Computed values

CsScS2 (R3m), (11-20) surface, 17.2 Å film by DFT-r2SCAN => computed E_gap 2.14 eV
ZnLa2Mg (No. 123), (110) surface plane, 5.3 Å film by DFT-HSE06 => workfunction 2.88 eV
AlGaBP3 (No. 1) by DFT-r2SCAN => G_Hill 73.37 GPa, polycrystalline Young's modulus (Hill) 179.1 GPa, νH 0.220, longitudinal wave speed cL in a polycrystal 7.957 km/s, polycrystalline shear wave velocity 4.766 km/s, elastic Debye temperature θD 608.5 K
ZrGe2N4 (No. 122) by DFT-PBEsol => cell volume per atom 11.6 A^3/atom
Pd3MgP, (010) thin film, about 8 Å thick (on the ordered crystal's own axes), with Li for the outermost Mg by HISS+SOC => workfunction 4.41 eV
In4Se3S, sheet by rSCAN (remark: doubtful: it includes the strain energy of another functional's geometry) => mixing energy relative to isostructural InSe and InS sheets 2.669 meV per atom
YPt2B2C (I4/mmm) by vdW-DF2 => D(E) averaged from about 0.4 eV below to about 0.4 eV above EF 0.333 states/eV per atom
double perovskite NbCoSr2O6 (No. 225), Cl_O, 1 in 24 by DFT-PBEsol (remark: doubtful) => substitution energy 3.63 eV
NiPtCo4 (No. 191), (11-20) surface plane, 6.0 Å film by DFT-HSE06 => computed E_gap 0.00 eV
orthorhombic BeSiN2, substitutional vanadium on the Si site, 1 in 8 by r²SCAN+rVV10 (remark: doubtful: it includes the strain energy of another functional's geometry) => substitution energy 2.15 eV
Pd2Pt9Sb (No. 123), neutral V_Pt (site 2 of 4), 24-atom cell, from the pure elements by PET-MAD-S 1.6 (machine-learned potential) => ΔEf 0.92 eV
NbZnGa (P4/nmm), (100) surface, 7.3 Å film by r²SCAN+SOC => workfunction 4.50 eV
AuCaSr2 (No. 62), (010) surface plane, 10.3 Å film by HSE12s => workfunction 2.58 eV
TbLiSe2 (No. 166) by DFT-r2SCAN => cell volume per atom 23.3 A^3/atom
Nb2WSi2 (P4/mbm) by HISS+SOC => D(E) averaged from about 0.4 eV below to about 0.4 eV above EF 0.416 states/eV per atom
InCd2Sc3O8 (No. 8) by r²SCAN+D3(BJ) => total (electronic + ionic) dielectric constant 15.2